Crystal, Space group, System, Functional, Remark, Result
ZrCu2Ni2Ga, Imm2, -, DFT-LDA, doubtful: it includes the strain energy of another functional's geometry, ΔEf -0.3 eV/atom
indium aluminum antimonide (InAl4Sb5), "I-4m2, no. 119", "-2.4% biaxial strain parallel to (001), zero out-of-plane strain", GGA-PBEsol, -, computed band gap 0.9 eV
O2 P1, "C2, no. 5", -, optPBE-vdW, -, volume 16 A^3/atom
Al2 As3 Ga2 P1, "Amm2, no. 38", -, evGW0@r2SCAN, -, computed band gap 1.9 eV
NbTiN, P4/nmm, -, r²SCAN, -, ΔEf -1.0 eV/atom
H2 Hf1 Te1, "R3m, no. 160", -, GGA-PBEsol, -, volume 13 A^3/atom
Ru2CuAl, I4/mmm, on the lattice of Pt2CuAl, GAM, -, density of electronic states g(E) within roughly 0.2 eV on either side of the Fermi level 1.614 states/eV per atom; mean magnitude of the group velocity on the Fermi surface 2.836 10⁵ m/s
Mg2 S2 Se1 Te2 Zn3, "Cm, no. 8", -, PET-OMat-S (machine-learned potential), -, ΔEf -0.8 eV/atom
Cs2 O8 Pb1 Se2, "R-3m, no. 166", -, GGA-PBEsol, -, B0 33 GPa
As2 Nb1 Si2 Zr1, "P4mm, no. 99", -, r²SCAN, -, resistivity ρ at 300 K 24 uOhm cm
Hf-Ga-Bi compound Hf2GaBi3, "P-4m2, no. 115", -, HSE, -, computed band gap 0.0 eV
Si4Ge3C, P-43m, -, HSE12s, -, formation energy referenced to the F-43m phases of SiC and SiGe 303.9 meV/atom
V-Pd-Ni compound VPd2Ni2, "C2/m, no. 12", -, r²SCAN, -, density of electronic states g(E) within roughly 0.2 eV on either side of the Fermi level 1.119 states/eV per atom
rubidium indium iodide (RbIn4I5), "I4/m, no. 87", +0.75% (001) biaxial strain, r2SCAN+rVV10, -, total energy per atom referenced to zero strain 0.658 meV/atom; mean in-plane stress σ∥ (positive = tensile) 0.324 GPa
La2CuZn, R3m, -, rVV10, -, volume 27 A^3/atom
Hf-Au-Cu compound Hf3AuCu2, "P4/mmm, no. 123", -, GGA-PBEsol, -, frequency of the lowest Γ-point optical mode (negative values denote imaginary frequencies) 52.96 cm^-1